formula; space group; case; functional; remark; result
reaction Co(tmeda)Cl2* → CoCl2* + tmeda* on Si-terminated CoSi2(111) precovered with 8.1 H per nm²; -; 1.49 nm² cell, tmeda: tetramethylethylenediamine; harmonic transition-state theory on r2SCAN+rVV10//rev-vdW-DF2; "the same calculation in rev-vdW-DF2 missed its lab check on clean surfaces' barriers; an adsorbed state may be short-lived; it may split as it lands; the layer has a lower arrangement that the search missed; may be too fast, as any rise to the separated fragments isn't counted"; "200 °C forward rate constant, log10(k/s⁻¹) 4.6; 300 °C forward rate constant, log10(k/s⁻¹) 6.1; 400 °C forward rate constant, log10(k/s⁻¹) 7.2"
the gas-phase ligand exchange MoHCp(CO)3 + Zn(C2H5)2 → Mo(C2H5)Cp(CO)3 + ZnH(C2H5); -; -; transition-state theory with Eckart tunneling on ωB97M-V//ωB97X-D3(BJ); "not checked against measurements; a lower saddle may exist"; "base-10 logarithm of the high-pressure-limit probability of reaction per collision at 100 °C -33.5; base-10 logarithm of the high-pressure-limit probability of reaction per collision at 200 °C -27.9; base-10 logarithm of the high-pressure-limit probability of reaction per collision at 300 °C -24.1; base-10 logarithm of the high-pressure-limit probability of reaction per collision at 400 °C -21.5"
IrCl(CO)3 adsorbed on Ir(111) with an Si precoverage of 7.8 nm⁻²; -; slab area 1.03 × 10⁻¹⁴ cm² per cell; optB88-vdW//rev-vdW-DF2; "the same calculation in rev-vdW-DF2 missed its lab check on clean surfaces; a bond is so stretched that an adsorbate may be little more than its pieces; it may split as it lands"; "binding energy to the surface (negative if bound) -2.35 eV; change in adsorbate binding energy from the clean surface (positive = weakened, negative = strengthened) 0.88 eV"
the gas-phase protolysis W(NH2)2Cl4 + NH3 → W(NH2)3Cl3 + HCl; -; -; transition-state theory with Eckart tunneling on PBE0-D3(BJ)//ωB97X-D3(BJ); the same calculation in ωB97M-V missed its lab check on rates; "log10 of the bimolecular rate constant in cm³/(molecule·s) at 100 °C (high-pressure limit) -16.6; log10 of the bimolecular rate constant in cm³/(molecule·s) at 200 °C (high-pressure limit) -16.0; log10 of the bimolecular rate constant in cm³/(molecule·s) at 300 °C (high-pressure limit) -15.6; log10 of the bimolecular rate constant in cm³/(molecule·s) at 400 °C (high-pressure limit) -15.2"
N(CH3)2-precovered Mo(110) (2.7 N(CH3)2 per nm²) with adsorbed HCO; -; slab area 1.12 × 10⁻¹⁴ cm² per cell; rev-vdW-DF2; -; "shortest C-Mo distance (adsorbate C, surface Mo) 2.13 angstrom; shortest O-Mo distance (adsorbate O, surface Mo) 2.06 angstrom; d(C–H) in the adsorbate 1.11 angstrom; d(C–O) in the adsorbate 1.44 angstrom"
Q³ α-cristobalite SiO2(101) surface (4.9 SiOH nm⁻²); -; "band of the C-H stretch of CH2 bonded to C and N (mixed with the antisymmetric C-H stretch of CH2 bonded to two C; the highest in wavenumber of 3 such; one mode per cell) at the reacting site after the step O-H* + SiMe3(NC4H8) → O-SiMe2(NC4H8)* + CH4, computational cell 1.6 nm² in area"; rev-vdW-DF2; "not checked against measurements; the product may have lower forms"; surface-normal component of the infrared intensity per cell 1.4 km/mol
the aqueous cleavage of the Si-H bond of Si(OSiH3)(SiH3)2-H (a cluster model of silicon's native oxide) by HF2⁻; -; 3 further explicit waters, etchant at 1 mol/L, associative path; B3LYP-D4/C-PCM; this method missed its lab check; free energy rise between the two structures that determine the ωB97M-V barrier (25 °C) 84.4 kJ mol⁻¹
orthorhombic HfO2 (Pbcn, nonpolar) doped with 6.25 cation% Sc and 3.12 anion% H; -; unstressed, disorder represented by a single Hf30Sc2O62H2 quasirandom cell; r2SCAN meta-GGA; not checked against measurements; energy difference from the polar Pca2_1 phase, E − E(Pca2_1) 36.3 meV per formula unit
indium gallium oxide (amorphous, 1 In per 1 Ga); -; "Ga atom (neighbours O at 1.84, 1.89, 1.92 and 2.01 Å; H at 1.71 Å; nearest metal Ga at 2.90 Å; 1.71 Å from the defect) at interstitial H (charge -1; as H on metal; nearest metals Ga at 1.7 Å, Ga at 2.0 Å, In at 3.1 Å, In at 3.1 Å and In at 3.3 Å)"; LAK on r2SCAN geometries; "such values missed their lab check; a learned potential made the glass; usually not the lowest form at this charge; the sign means little, as η is near 1"; "NQCC C_Q for Ga-71 -9.5 MHz; ηQ 1"
Ni2Al3; P-3m1, #164; substitutional Mg on the Ni site (Mg_{Ni}); r2SCAN meta-GGA; -; "Bader charge on Mg 1.49 e; local magnetic moment on Mg 0 Bohr magnetons; relaxation volume 12.3 Å³; shortest Mg-Al interatomic distance 2.55 angstrom; shortest Mg-Ni interatomic distance 2.68 angstrom"
NiSi; Pnma, #62; defect complex of As_Si with off-centre C_Ni, structure type: MnP, supercell size: 96 sites; PBEsol on rescaled r2SCAN geometries; "not checked against measurements; may include binding to the vacancy beside C; the interaction reaches far, so further shells and periodic images may matter; only an order of magnitude, with no vibrational entropy"; "log10 of the equilibrium association constant K = [XY]/([X][Y]) in dilute solution at 100 °C (pair and free-solute concentrations per host atom) 4.0; log10 of the equilibrium association constant K = [XY]/([X][Y]) in dilute solution at 400 °C (pair and free-solute concentrations per host atom) 2.5"
wurtzite GaN; P6_3mc, #186; substitutional Mo on the Ga site (Mo_{Ga}), charge +1, spin 1, about C3v symmetry, nucleus: Mo with 4 N at 1.97 to 2.02 Å, part of the defect and with the most spin; HSE06 hybrid DFT; not checked against measurements; "quadrupole coupling constant e²qQ/h of ⁹⁵Mo -0.49 MHz; quadrupolar asymmetry parameter ηQ 0.00"
P on Si's site with added H near the interface of pseudomorphic Si0.5Ge0.5 on Si(001); -; depth in Si = 3.4 Å, relative to interface 1; HISS; "one site in one model; not checked against measurements"; energy gain on capture of a free H atom (positive if bound) without change of the charge state +1 0.58 eV
HfZrO4; Pc; W on Hf's site next to interstitial H, polar orthorhombic phase, Hf and Zr in alternate (001) planes, charge 0, spin 1/2, about C1 symmetry, nucleus: Zr with 7 O at 2.04 to 2.26 Å, 3.49 Å from the atom with the most spin; DD-PBE0 on HSE06 geometries; not checked against measurements; ⁹¹Zr quadrupole coupling constant CQ 21.9 MHz
rutile TiO2; P42/mnm; Mg on Ti's site next to Mg on Ti's site, charge -1, spin 1/2, about C1 symmetry, nucleus: Mg with 6 O at 1.98 to 2.25 Å, part of the defect, 2.96 Å from the atom with the most spin; r2SCAN on HSE06 geometries; this charge is never the stable one; "²⁵Mg NQCC 8.21 MHz; integrated spin magnetization in the atom's Voronoi volume 0.007 electrons"
W; Im-3m, #229; ordered alloy with Y substituting for 1 of 16 W atoms, charge-neutral W15Y cell with Pm-3m symmetry, uniaxial tensile loading along [100], all other stress components relaxed to zero; r2SCAN meta-GGA; -; "bond length d of the most stretched W–W pair at a tensile strain of 12.5% 3.752 angstrom; bond length d of the most stretched W–W pair at a tensile strain of 15% 3.881 angstrom; bond length d of the most stretched W–W pair at a tensile strain of 17.5% 4.014 angstrom"